Simulation summary

* tetragonal FeLaSi [P4/nmm], neutral Fe_i defect, 24-atom cell, from the pure elements: r²SCAN defect formation energy 2.3 eV
* orthorhombic AuCuO [Cmme], neutral Au_Cu defect, 24-atom cell, from the pure elements: GGA-PBE (remark: doubtful) defect formation energy 0.9 eV
* orthorhombic GeSi2 [Imm2], (100) facet, 7.8 Å film, hydrogen-capped: GGA-PBEsol calculated smallest direct gap 1.095 eV
* WSiC2 [P63mc], P substituting for C (4-fold site), 1 in 16: r²SCAN (remark: doubtful: the average over energy may be far from the value at the Fermi level itself, and can even change the other way) density of states within about 0.4 eV of the Fermi level 0.356 states/eV per atom
* rhombohedral Ca2GePd3 [R-3m], neutral V_Ge defect, 24-atom cell, from the pure elements: PET-OMAD-S (machine-learned potential) defect formation energy 2.4 eV
* rock-salt PbSe [Fm-3m], (001) surface, 9.3 Å film: GGA-PBE (remark: doubtful: it includes the strain energy of another functional's geometry) surface energy 0.2 J/m²
* trigonal S5SeSn3 [P3m1]: HSE calculated widest gap near the Fermi level 1.520 eV, calculated gap between filled and empty levels 1.520 eV
* rhombohedral yttrium orthoaluminate [R32]: SCAN calculated widest gap near the Fermi level 4.802 eV, calculated gap between filled and empty levels 4.802 eV
* wurtzite CdS [P63mc], As substituting for S, 1 in 18: GGA-PBE (remark: doubtful) substitution energy 2.3 eV
* trigonal GeSiSn [P3m1]: optB86b-vdW (remark: doubtful) density of states within about 0.2 eV of the Fermi level 0.040 states/eV per atom
* rhombohedral AlInSe3 [R32], (10-10) facet, 7.8 Å film: PET-OMat-S+D3(BJ) (machine-learned potential) surface energy 0.3 J/m²
* MnRuP2 [Pmn21]: GGA-PBE density of states within about 0.2 eV of the Fermi level 0.578 states/eV per atom
* 1T-platinum diselenide [P-3m1], sheet, 3 layers: PBE+D3(BJ) work function 4.6 eV
* Mg3H2Cl4 [I4/mmm], (100) surface, 7.3 Å film: GGA-PBEsol distance between the film's outermost nuclei 7.532 Å, shortest distance between two atoms 1.810 Å
* Se4SnZr, Ga_Sn defect in a sheet, 1 in 6: r²SCAN substitution energy 0.4 eV
* tetragonal lanthanum nickel borocarbide [I4/mmm], (100) facet, 5.7 Å film: GGA-PBE mean distance to the nearest neighbour 1.862 Å, distance between the film's outermost nuclei 3.987 Å, shortest distance between two atoms 1.462 Å
* tetragonal Al10Ni3Rh2 [P4/mmm], neutral Ni_Rh defect, 30-atom cell, from the pure elements: PW91 (remark: doubtful: it includes the strain energy of another functional's geometry) defect formation energy 0.8 eV
* In2GaAlAs4 [R3m], neutral In vacancy (site 2 of 2), 32-atom cell: r²SCAN mean outward shift of the defect site's first shell of neighbours -0.248 Å, largest shift of a host atom 0.322 Å
* monoclinic S3Se5Sn4 [Cm]: PBE+D3(BJ) volume 24 Å³ per atom
* rhombohedral RhRu [R-3m]: GGA-PBE density of states within about 0.4 eV of the Fermi level 1.147 states/eV per atom
* tetragonal Co2Si2Zr [I4/mmm], Al_Si defect, 1 in 10: GGA-PBE density of states within about 0.4 eV of the Fermi level 0.562 states/eV per atom
* orthorhombic B4Co3FeY2 [C222]: MACE-MPA-0 (machine-learned potential) shear modulus (Hill average) 104.0 GPa, Young's modulus (Hill average) 252.7 GPa, highest zone-centre vibration of the computed cell 576.4 cm⁻¹, energy of mixing from YCo2B2 and YFe2B2 in the I4/mmm structure -4.788 meV/atom, Poisson's ratio (Hill average) 0.214, longitudinal speed of sound in a polycrystal 6.746 km/s
* Rh2O3 [R-3c], (0001) surface, 7.0 Å film: r²SCAN ionization potential 5.1 eV
* α-lithium aluminate, (11-20) facet, 8.5 Å film: GGA-PBEsol (remark: doubtful: it includes the strain energy of another functional's geometry) surface energy 2.2 J/m²
* orthorhombic Ge3Pt2 [Pnma], (100) facet, 8.2 Å film: GGA-PBE (remark: doubtful: it includes the strain energy of another functional's geometry) surface energy 1.5 J/m²
* RuFe2Co2Ni [I4mm]: r²SCAN (remark: doubtful: it includes the strain energy of another functional's geometry) energy of mixing from RuFe2Ni3 and RuFe2Co3 in the P4/mmm structure 105.2 meV/atom
* LaMnSi2 [Cmcm], (001) surface, 6.0 Å film: GGA-PBE net moment 0.6 μB per atom
* orthorhombic AsIn3PSb [Imm2], (010) facet, 8.7 Å film: GGA-PBEsol mean distance to the nearest neighbour 2.612 Å, distance between the film's outermost nuclei 7.258 Å, shortest distance between two atoms 2.511 Å
* monoclinic GeSSnTe [Cm], (010) facet, 4.2 Å film: PET-OMat-S (machine-learned potential) surface energy 0.2 J/m²
* monoclinic Hg7SSeTe5 [Cm]: r²SCAN density 7.696 g/cm³, mean distance to the nearest neighbour 2.732 Å, lattice constant a 19.69 Å, lattice constant b 4.560 Å, lattice constant c 11.14 Å, β of the conventional cell 111.7 °
* L12 FeNi3: BLYP (remark: doubtful: it includes the strain energy of another functional's geometry) energy of formation 0.0 eV per atom
* Pb2Sn2SO3, sheet: rSCAN ionization potential 4.7 eV